Simulation summary

- LaRuN2 (P4/mmm): DFT-PBEsol resistivity at 300 K of a square wire 8 nm wide 15.6 μΩ cm
- copper(II) selenide (F4̄3m): DFT-PBEsol resistivity at 300 K of a square wire 8 nm wide 29.1 μΩ cm
- β1-NiZn: DFT-PBEsol resistivity at 300 K of a square wire 8 nm wide 10.6 μΩ cm
- Zr₂CTe (P6₃/mmc): DFT-PBEsol resistivity at 300 K of a square wire 8 nm wide 39.0 μΩ cm